clean (0001) facet of Ru, bis(ethylcyclopentadienyl)ruthenium adsorbed on a full inhibitor layer of bis(dimethylamino)dimethylsilane (bound by SiMe2(NMe2)2 → SiC6H17N2* + ½ H2; 1.9 per nm²), less one molecule per cell,, lateral cell area: 1.57 nm² by rev-vdW-DF2//r2SCAN+rVV10 (remark: not checked against measurements) -> molecular adsorption energy (negative if bound) -1.00 eV
a-Al2O3 with a surface OH coverage of 7.2 per nm², Mo(C6H6)2 adsorbed on a full inhibitor layer of acetylacetone (enol) (bound by Hacac + OH* → C5H7O2* + H2O; 3.6 per nm²), lateral cell area: 1.11 nm² by optB88-vdW//r2SCAN+rVV10 (remark: not checked against measurements; a structure isn't fully relaxed; one patch of a glass that a learned potential made; the slab has a lower form) -> molecular adsorption energy (negative if bound) -0.81 eV
methyl-terminated amorphous SiO2 with residual OH (2.8 Si-CH3 and 1.4 OH per nm²), a model of SiOCH, SnCl4 adsorbed, lateral cell area: 1.45 nm² by rev-vdW-DF2//r2SCAN+rVV10 (remark: not checked against measurements; one patch of a glass that a learned potential made; the slab may have a lower form) -> molecular adsorption energy (negative if bound) -0.44 eV
clean C54-TiSi2(001), MoO2Cl2 adsorbed on a full inhibitor layer of acetic acid (bound by AcOH → C2H3O2* + H*; 3.2 per nm²), less one molecule per cell,, lateral cell area: 1.57 nm² by optB88-vdW//r2SCAN+rVV10 (remark: not checked against measurements; its electronic state is in doubt; the slab has a lower form) -> molecular adsorption energy (negative if bound) -2.96 eV
amorphous TiO2 with 4.1 OH per square nanometre, following O-H* + MoOF4 → O-MoOF3* + HF, H2 adsorbed, lateral cell area: 1.46 nm² by rev-vdW-DF2//r2SCAN+rVV10 (remark: not checked against measurements; one patch of a glass that a learned potential made; the reference surface relaxed to a lower form) -> molecular adsorption energy (negative if bound) -0.10 eV
clean (111) facet of Cu, (cyclopentadienyl)tris(dimethylamido)hafnium adsorbed on a full inhibitor layer of pivalic acid (bound by tBuCOOH → C5H9O2* + ½ H2; 3.4 per nm²), less one molecule per cell,, lateral cell area: 1.48 nm² by r2SCAN+rVV10 (remark: not checked against measurements; the inhibitors move aside, over an unknown barrier) -> molecular adsorption energy (negative if bound) -1.33 eV
clean (110) facet of W, HfCl4 adsorbed on a full inhibitor layer of butanethiol (bound by BuSH → C4H9* + S* + ½ H2; 2.7 per nm²), less one molecule per cell,, lateral cell area: 1.48 nm² by optB88-vdW//r2SCAN+rVV10 (remark: not checked against measurements) -> molecular adsorption energy (negative if bound) -1.93 eV
amorphous Si3N4 film surface with NH2 and NH site densities of 4.3 and 4.3 nm⁻², respectively, dicarbonyl(methylcyclopentadienyl)(nitrosyl)molybdenum adsorbed, lateral cell area: 1.16 nm² by ωB97M-V//r2SCAN+rVV10 (remark: not checked against measurements; one patch of a glass that a learned potential made; the slab has a lower form) -> molecular adsorption energy (negative if bound) -0.97 eV
4H-SiC(0001), with one H on each top Si atom, butanethiol adsorbed, 0.98 nm² cell by r2SCAN+rVV10 (remark: not checked against measurements; on the hexagonally stacked one of this polytype's two terraces) -> molecular adsorption energy (negative if bound) -0.37 eV
clean TiN(100), MoCl5 adsorbed on a full inhibitor layer of ethanol (bound by EtOH → C2H5O* + ½ H2; 6.7 per nm²), lateral cell area: 1.78 nm² by rev-vdW-DF2//r2SCAN+rVV10 (remark: not checked against measurements; the adsorbed precursor is ionized, so this holds only at about one per cell) -> molecular adsorption energy (negative if bound) -1.23 eV
a-HfO2 with a surface OH coverage of 6.7 per nm², bis(cyclopentadienyl)dimethylhafnium adsorbed on a full inhibitor layer of acetylacetone (enol) (bound by Hacac + OH* → C5H7O2* + H2O; 3.3 per nm²), less one molecule per cell,, lateral cell area: 1.19 nm² by rev-vdW-DF2//r2SCAN+rVV10 (remark: not checked against measurements; one patch of a glass that a learned potential made) -> molecular adsorption energy (negative if bound) -0.54 eV
bare cubic TaN(100), distorted, butylphosphonic acid adsorbed, lateral cell area: 1.54 nm² by rev-vdW-DF2//r2SCAN+rVV10 (remark: not checked against measurements; a structure isn't fully relaxed; its electronic state is in doubt; the adsorbed molecule has all but reacted; the ideal slab's distortion is peculiar to this cell) -> molecular adsorption energy (negative if bound) -2.43 eV
clean (0001) facet of Co, tricarbonyl(trimethylenemethane)ruthenium adsorbed on a full inhibitor layer of aniline (bound by aniline → C6H6N* + ½ H2; 2.0 per nm²), lateral cell area: 1.47 nm² by r2SCAN+rVV10 (remark: not checked against measurements; it binds more strongly between the inhibitors; the inhibitors move aside, over an unknown barrier) -> molecular adsorption energy (negative if bound) -0.68 eV
AlN(0001) with 75% of the surface Al atoms bearing NH2 and 25% bearing NH3, bis(2,4-dimethylpentadienyl)ruthenium adsorbed, lateral cell area: 1.00 nm² by HSE06-D3(BJ)//r2SCAN+rVV10 (remark: not checked against measurements; the polar slab has an unscreened field) -> molecular adsorption energy (negative if bound) -0.73 eV
clean (110) facet of Mo, HfCl4 adsorbed on a full inhibitor layer of butanal (bound by butanal → C4H7O* + ½ H2; 5.9 per nm²), lateral cell area: 1.54 nm² by rev-vdW-DF2//r2SCAN+rVV10 (remark: not checked against measurements) -> molecular adsorption energy (negative if bound) -0.42 eV